r2SCAN+rVV10 run on shorted capacitor of polar (Pca21) Hf0.5Zr0.5O2 (001) on Ti-ended TiN(111) and under Mo(110), 8 cation planes thick, ordered alloy, rock-salt TiN and bcc Mo strained to fit the film, abrupt single-domain model, polarization counted from cubic fluorite, polarized toward the top interface, planes counted from the interface that the polarization points away from (remark: not checked against measurements) finished: out-of-plane polar cation–anion displacement δ_z in cation plane 2 = 0.30 Å, out-of-plane polar cation–anion displacement δ_z in cation plane 3 = 0.31 Å, out-of-plane polar cation–anion displacement δ_z in cation plane 4 = 0.31 Å, out-of-plane polar cation–anion displacement δ_z in cation plane 5 = 0.32 Å, out-of-plane polar cation–anion displacement δ_z in cation plane 6 = 0.32 Å, out-of-plane polar cation–anion displacement δ_z in cation plane 7 = 0.32 Å
r2SCAN+rVV10 run on shorted metal-ferroelectric-metal structure of Pca2_1 Hf₀.₅Zr₀.₅O₂(001) with N-terminated TiN(111) as top and bottom electrodes, 8 cation planes thick, ordered alloy, rock-salt TiN strained to fit the film, abrupt single-domain model, polarization counted from cubic fluorite, with 1 O removed for each outermost cation at its top interface, polarized toward the top interface, planes counted from the interface that the polarization points away from (remark: not checked against measurements; an electrode reconstructed) finished: out-of-plane polar cation–anion displacement δ_z in cation plane 2 = 0.24 Å, out-of-plane polar cation–anion displacement δ_z in cation plane 3 = 0.25 Å, out-of-plane polar cation–anion displacement δ_z in cation plane 4 = 0.24 Å, out-of-plane polar cation–anion displacement δ_z in cation plane 5 = 0.24 Å, out-of-plane polar cation–anion displacement δ_z in cation plane 6 = 0.24 Å, out-of-plane polar cation–anion displacement δ_z in cation plane 7 = 0.22 Å
r2SCAN+rVV10 run on shorted metal-ferroelectric-metal structure of Pca2_1 ZrO₂(001) with Zr-terminated ZrB₂(0001) as top and bottom electrodes, 8 cation planes thick, AlB2-type ZrB2 strained to fit the film, abrupt single-domain model, polarization counted from cubic fluorite, planes counted from the interface that the polarization points away from (remark: not checked against measurements; the film became distorted at an interface) finished: out-of-plane polar cation–anion displacement δ_z in cation plane 2 = 0.26 Å, out-of-plane polar cation–anion displacement δ_z in cation plane 3 = 0.27 Å, out-of-plane polar cation–anion displacement δ_z in cation plane 4 = 0.27 Å, out-of-plane polar cation–anion displacement δ_z in cation plane 5 = 0.27 Å, out-of-plane polar cation–anion displacement δ_z in cation plane 6 = 0.27 Å, out-of-plane polar cation–anion displacement δ_z in cation plane 7 = 0.11 Å
r2SCAN+rVV10 run on shorted metal-ferroelectric-metal structure of Pca2_1 Hf₀.₅Zr₀.₅O₂(001) with O-terminated RuO₂(100) as top and bottom electrodes, 8 cation planes thick, ordered alloy, rutile RuO2 strained to fit the film, abrupt single-domain model, polarization counted from cubic fluorite, with 1/2 N added for each outermost cation at its top interface, polarized away from the top interface, planes counted from the interface that the polarization points away from (remark: not checked against measurements) finished: out-of-plane polar cation–anion displacement δ_z in cation plane 2 = 0.18 Å, out-of-plane polar cation–anion displacement δ_z in cation plane 3 = 0.21 Å, out-of-plane polar cation–anion displacement δ_z in cation plane 4 = 0.21 Å, out-of-plane polar cation–anion displacement δ_z in cation plane 5 = 0.22 Å, out-of-plane polar cation–anion displacement δ_z in cation plane 6 = 0.21 Å, out-of-plane polar cation–anion displacement δ_z in cation plane 7 = 0.20 Å